DFT results

Q: What does PBE+D3(BJ) give for an I atom occupying a Te lattice site in PtTe2 (platinum ditelluride) (P-3m1) (1 of 18 replaced) (remark: doubtful: the average over energy may be far from the value at the Fermi level itself, and can even change the other way)?
A: The density of states within about 0.4 eV of the Fermi level is 0.414 states/eV per atom.

Q: What does DFT-LDA give for PtSe (P42/mmc)?
A: The density of states within about 0.4 eV of the Fermi level is 0.371 states/eV per atom.

Q: What does DFT (PBEsol) give for yuanjiangite (AuSn)?
A: The density of states within about 0.4 eV of the Fermi level is 0.361 states/eV per atom.

Q: What does r2SCAN meta-GGA give for the neutral Ni vacancy in NiSb2 (nickel diantimonide) (Pnnm) (24-atom simulation cell)?
A: The density of states within about 0.4 eV of the Fermi level is 0.425 states/eV per atom.

Q: What does SCAN give for MoTaTe4 (P-6m2)?
A: The density of states within about 0.4 eV of the Fermi level is 0.415 states/eV per atom.

Task: estimate the DFT (PBEsol) result for a neutral N antisite on the C site in Hf4CN3 (Pm-3m) (32-atom simulation cell).
Answer: density of states within about 0.4 eV of the Fermi level 0.281 states/eV per atom

Q: What does DFT (PBEsol) give for CoTiSi (Pnma)?
A: The density of states within about 0.4 eV of the Fermi level is 0.759 states/eV per atom.

Q: What does optB86b-vdW give for a neutral Cu interstitial in MoSi2C3 (P3m1) (24-atom simulation cell)?
A: The density of states within about 0.4 eV of the Fermi level is 0.315 states/eV per atom.

Task: estimate the r2SCAN+rVV10 result for 1T-PtSe2 (P-3m1) (under -1.5% of biaxial strain in the (0001) plane).
Answer: density of states within about 0.4 eV of the Fermi level 0.218 states/eV per atom

Q: What does r2SCAN meta-GGA give for NbV2B2C (P-3m1)?
A: The density of states within about 0.4 eV of the Fermi level is 0.344 states/eV per atom and the energy of mixing from V2NbC3 and V2NbB3 in the P-3m1 structure is 14.82 meV/atom.

Task: estimate the DFT (PBE) result for an In atom occupying a Sn lattice site in zeta′-SnAu5 (1 of 4 replaced) (remark: doubtful).
Answer: density of states within about 0.4 eV of the Fermi level 0.304 states/eV per atom

Task: estimate the rev-vdW-DF2 result for B20 AlPt (P213) (remark: doubtful).
Answer: density of states within about 0.4 eV of the Fermi level 0.177 states/eV per atom

Q: What does PBE+D3(BJ) give for a S atom occupying a Se lattice site (next to 3 Mo) in MoTaSe4 (P-6m2) (1 of 16 replaced)?
A: The density of states within about 0.4 eV of the Fermi level is 0.364 states/eV per atom.

Task: estimate the r2SCAN meta-GGA result for PtCuAsS2 (Cmc21).
Answer: density of states within about 0.4 eV of the Fermi level 0.182 states/eV per atom

Q: What does r2SCAN meta-GGA give for WSiGe (Cmmm)?
A: The density of states within about 0.4 eV of the Fermi level is 0.158 states/eV per atom.

Q: What does WC give for germanium-I (remark: doubtful)?
A: The density of states within about 0.4 eV of the Fermi level is 0.034 states/eV per atom.

Task: estimate the r2SCAN meta-GGA result for Ti8Si7Ge (C2/m).
Answer: density of states within about 0.4 eV of the Fermi level 0.538 states/eV per atom

Task: estimate the r2SCAN meta-GGA result for SnGe9 (Cm).
Answer: density of states within about 0.4 eV of the Fermi level 0.036 states/eV per atom

Task: estimate the DFT-LDA result for a Hf atom occupying a vanadium lattice site in SbVS4 (P-6m2) (1 of 4 replaced).
Answer: density of states within about 0.4 eV of the Fermi level 0.555 states/eV per atom, spin polarisation near the Fermi level -2.13 %, net spin moment of the cell 2.571 μB and largest spin moment on one atom 0.773 μB

Task: estimate the PBE+D3(BJ) result for MoTaS2Se2 (P3m1) (remark: doubtful).
Answer: density of states within about 0.4 eV of the Fermi level 0.352 states/eV per atom

Task: estimate the DFT (PBEsol) result for NaAg2 (P6/mmm).
Answer: density of states within about 0.4 eV of the Fermi level 0.267 states/eV per atom

Q: What does DFT (PBE) give for Pt2Rh (P-3m1) (+1.5% biaxial strain in the (0001) plane ({111} of the parent cubic lattice))?
A: The density of states within about 0.4 eV of the Fermi level is 1.682 states/eV per atom.

Q: What does r2SCAN meta-GGA give for a neutral Al self-interstitial in Al2SrSi2 (P-3m1) (30-atom simulation cell) (remark: doubtful)?
A: The density of states within about 0.4 eV of the Fermi level is 0.171 states/eV per atom.

Q: What does AM05 give for V2S3Se (P3m1)?
A: The density of states within about 0.4 eV of the Fermi level is 0.627 states/eV per atom, the spin polarisation near the Fermi level is -8.65 % and the largest spin moment on one atom is 0.532 μB.

Q: What does DFT (PBEsol) give for a Ta atom occupying a Zr lattice site in C15 V2Zr (1 of 8 replaced) (remark: doubtful)?
A: The density of states within about 0.4 eV of the Fermi level is 1.605 states/eV per atom.

Q: What does DFT (PBE) give for PdNiTe2Se2 (P2/m)?
A: The density of states within about 0.4 eV of the Fermi level is 0.490 states/eV per atom.

Task: estimate the DFT-LDA result for MoSiC2 (P63mc).
Answer: density of states within about 0.4 eV of the Fermi level 0.440 states/eV per atom

Task: estimate the vdW-DF result for WC-type tantalum carbide.
Answer: density of states within about 0.4 eV of the Fermi level 0.713 states/eV per atom

Q: What does PBE+rVV10L give for a neutral Pd antisite on the Ge site (next to 6 Pd and 3 Ti) in PdTiGe (P31m) (27-atom simulation cell)?
A: The density of states within about 0.4 eV of the Fermi level is 0.692 states/eV per atom.

Q: What does DFT (PBE) give for Al2NiTa (I-4m2)?
A: The density of states within about 0.4 eV of the Fermi level is 0.766 states/eV per atom.

Task: estimate the AM05 result for Ag4SrBaAs4 (I41/amd).
Answer: density of states within about 0.4 eV of the Fermi level 0.345 states/eV per atom

Task: estimate the r2SCAN meta-GGA result for the neutral K vacancy in Cu4KSe3 (P4/mmm) (32-atom simulation cell).
Answer: density of states within about 0.4 eV of the Fermi level 0.538 states/eV per atom